{"formula": "Ni-Pt compound NiPt", "sg": "P-6m2, #187", "case": "+2.4% [0001] uniaxial strain", "xc": "PET-OMat-S (machine-learned potential)", "elastic strain energy [meV atom⁻¹]": 5.693, "stress along the uniaxial loading direction (positive for tension) [GPa]": 5.567}
{"formula": "Al4N3P", "sg": "P-43m, #215", "xc": "PET-OMAD-S (machine-learned potential)", "mean atomic volume [Å^3/atom]": 13}
{"formula": "alpha-cristobalite silica", "sg": "P41212, #92", "case": "P = 8 GPa", "observed": "SiO2 (phase not stated) at ambient pressure: band gap = 9.0 eV (300 K)", "xc": "HSE06@PBE", "calculated band gap [eV]": 7.9}
{"formula": "Rb2Cs2Se3S3", "sg": "Cm", "xc": "PW91", "remark": "doubtful", "hole effective mass mh* harmonically averaged over directions [m0]": 3.327}
{"formula": "AlTaO4 (aluminum tantalate)", "sg": "Pbcn, #60", "xc": "r2SCAN", "remark": "without LO-TO splitting", "top zone-centre optical mode [cm^-1]": 870}
{"formula": "HfNbTi2Si4 (hafnium niobium titanium silicide)", "sg": "Pmmm, #47", "case": "(100) plane strained biaxially by +1.6%", "xc": "PBEsol", "mean atomic volume [Å^3/atom]": 15}
{"formula": "tetragonal K2SnCl6", "sg": "P4/mnc", "xc": "SCAN", "remark": "doubtful: it includes the strain energy of another functional's geometry", "energy relative to the Fm-3m phase [meV atom⁻¹]": -4.93}
{"formula": "Ta2S5", "sg": "Pmmn", "xc": "PBEsol", "remark": "doubtful", "static εr": 15}
{"formula": "MgCo6Ge6 (magnesium cobalt germanide)", "sg": "P6/mmm, #191", "case": "(10-10) plane strained biaxially by -1%", "xc": "SevenNet-0 (machine-learned potential)", "elastic strain energy [meV atom⁻¹]": 2.151, "average of the two in-plane principal stresses (tension taken as positive) [GPa]": -2.672}
{"formula": "ZnPbO2", "sg": "P4mm", "case": "-2% uniaxial strain along [100]", "xc": "rev-vdW-DF2", "unit cell dimension c [Å]": 4.074, "crystallographic density Dx [g/cm3]": 7.732, "mean nearest-neighbor separation [Å]": 2.112, "shortest bond length from O to its first coordination sphere [Å]": 2.006, "maximum distance from O to its first-shell neighbors [Å]": 2.062, "average transverse strain [%]": 0.984}
{"formula": "beta-brass (CuZn)", "xc": "PBE", "electronic DOS in a window of about ±0.2 eV centered on the Fermi energy [states/eV per atom]": 0.253, "average Fermi velocity [10⁵ m/s]": 13.44, "directionally averaged bare plasma frequency [eV]": 9.585, "direction-averaged ρλ [10⁻¹⁶ Ω m²]": 7.262}
{"formula": "Ge3Si3N8", "sg": "Pm", "xc": "PBE", "hole effective mass mh* harmonically averaged over directions [m0]": 1.269}